Calculated properties

crystal & case & functional & remark & isotropic ⁶³Cu HFCC [MHz] \\
\hline
low quartz (SiO$_{2}$) & Cu at an interstitial site, charge 0, spin 1/2, about C2 symmetry, nucleus: Cu with 2 O at 2.15 to 2.16 Å and 1 Si at 2.33 Å, part of the defect and with the most spin & HSE06 & transition-metal guests' couplings missed their lab check; this charge is never the stable one; much of the isotropic part may be the PAW potential's error; the orbital term is left out, and may be large & 3844 \\